Computed values

- Ti2TaNbC4 (Pmmm), Nb_Ta[0], 32-atom supercell, referenced to the pure elements: PET-OMAD-S (machine-learned potential) defect formation enthalpy ΔH_f 0.28 eV